Vacancy-mediated migration of Bi in titanium diboride (P6/mmm, No. 191) (replacing titanium, with a titanium-site vacancy as its partner) was studied in optB86b-vdW on r2SCAN geometries (remark: not checked against measurements; an upper bound; activation energies built on it missed their lab check), where its activation energy for migration within the (001) plane equals 5.55 eV, its upper bound on the barrier to 3D long-range migration, E_m equals 8.64 eV and its energy of the highest solute–vacancy exchange transition state above the lowest-energy solute–vacancy pair equals 0.99 eV.